Formula & Case & Functional & W-O Wiberg bond order (bond to the leaving group) & Intrinsic atomic orbital charge on the central W [e] & Intrinsic atomic orbital charge on the leaving O [e] & W-F Wiberg bond order (forming bond) \\
\hline
WO$_3$ model cluster WO$_2$(OH)-OWO$_2$OH at the first transition state of its tungsten–oxygen bond cleavage by HF in aqueous medium & 4 further explicit waters, etchant at 1 mol/L, a path on which the metal first binds the new group; at this point: W-F forms and 2 H transfers & ωB97M-V/SMD//B3LYP-D4 & 0.78 & 2.06 & -0.84 & 0.12 \\